Calculated properties

Formula  Symmetry  Case  Functional  Remark  Result
Cl adsorbed on clean Ta(110), coverage 3.3 nm⁻²  -  removal of one surface atom as TaCl3(g), 0.92 nm² cell  r2SCAN+rVV10  not checked against measurements; an upper bound  energy of removal at the most favourable site found, using surface ligands where any are needed 9.98 eV
zinc-blende-type ZnO alloyed with Ga, with cation-site fractions of 12.5% Ga and 6.25% compensating vacancies  -  stress-free, one quasi-random Zn39Ga6O48 cell  PBEsol  -  cell parameter a 4.543 angstrom
gas-phase abstraction MoCp2Cl2 + SiH3 → MoCp2Cl + SiH3Cl  -  -  ωB97M-V on a saddle from the learned potential OrbMol-v2  not checked against measurements; DFT didn't confirm this saddle  electronic energy of the doublet transition state relative to the separated reactants 10.1 kJ mol⁻¹
reaction of 1,3-cyclohexadiene (chd*) to cyclo[CH2CHCHCHCHCH]* + H* on CH2CHCHCH2-covered Ru(0001) with 2.0 CH2CHCHCH2 per nm²  -  1.02 nm² cell, chd: 1,3-cyclohexadiene  harmonic transition-state theory on RPBE//rev-vdW-DF2  the barrier may be too high, as the path starts above the reactants' lowest state; any barrier to entering the layer is left out; may be too fast, as any rise to the separated fragments isn't counted  log10 of the reactive sticking coefficient at 300 °C, neglecting site blocking by the layer -7.8
GaMe3 adsorbed on TiN(111), with a full layer of F in the places of the next N  -  coverage 1.08 per nm², intact  rev-vdW-DF2  not checked against measurements; an idealized termination  binding energy to the surface (negative if bound) -0.39 eV
N1 Nb2  P-31m  Pt atom occupying a N lattice site, the lowest of the inequivalent sites  r2SCAN  -  Pt Bader charge -1.77 e; μ(Pt) 0 μ_B; relaxation volume ΔV_rel 19.7 Å3; closest Pt-Nb contact 2.37 angstrom; closest Pt-N contact 2.95 angstrom
Ti segregated at the Σ9 (221)[1-10] symmetric tilt grain boundary in bcc W  -  one solute atom per 0.90 nm²  r2SCAN  not checked against measurements  surface segregation energy from a substitutional site in bulk W, solute at its most stable site on either fracture surface (negative if bound) -0.75 eV
V_O near the interface of amorphous Al2O3 deposited on monolayer MoS2  -  5.3 Å into the amorphous Al2O3 from interface 2, at a site bonded to 3 Al, Fermi level at the VBM of monolayer MoS2, against O2 molecules  HISS  one site in one model; a nearby site is lower; a lower state of another sort isn't counted; not converged with the cell's size; a lower structure may be missing; not checked against measurements  defect formation energy in charge state +2 0.85 eV
Ir(CH2CHCH2)3* → Ir(CH2CHCH2)2(CH2CHCH)* + H* on Ir(111) precovered with 3.7 NH/nm²  -  1.61 nm² cell  harmonic transition-state theory on optB88-vdW//rev-vdW-DF2  the same calculation in rev-vdW-DF2 missed its lab check on clean surfaces' barriers; counts from the reactant's rearranged layer; the top may be too high, as its layer is in a higher form than the reactant's; the search may have missed a lower arrangement of the layer; the barrier may be far too high, as the top wasn't joined to the reactant; the barrier may be too low, as DFT didn't follow the whole path; any barrier to entering the layer is left out; no saddle, as the path falls straight to the products; may be too fast, as any rise to the separated fragments isn't counted  log10 of the reactive sticking coefficient at 300 °C, neglecting site blocking by the layer -4.3
bare monoclinic ZrO2(-111)  -  etch step *OH + *OH → *O + H2O(g) (H2O forming from OH and a neighbouring OH; once the site has reacted with 2 HCl), 1.33 nm² cell  r2SCAN+rVV10  not checked against measurements; the initial surface may have a lower form  E_act 1.52 eV; reverse barrier from the adsorbed products 0.70 eV
hexagonal La2O3  -  C atom occupying an O lattice site, charge 0, spin 1, on the O site with 6 La at a mean 2.73 Å, about C2h symmetry, nucleus: La with 7 O at 2.36 to 2.74 Å, 5.14 Å from the atom with the most spin, mean of 4 alike  HSE06  the isotropic part lacks core polarization  isotropic part of the ¹³⁹La hyperfine tensor 2.74 MHz; ¹³⁹La dipolar hyperfine term A_dip (A∥ = A_iso + 2A_dip) 0.33 MHz
missing Ga atom near the Al2O3/Ga-terminated GaAs(001) interface  -  9.0 Å into the GaAs from interface 2, the lower cation-terminated (001) face of GaAs against Al2O3, at a site bonded to 4 As  TASK  one site in one model; the same calculation in HSE06 missed its lab check  effective electron correlation energy, U_eff, of the defect in charge state -2 0.31 eV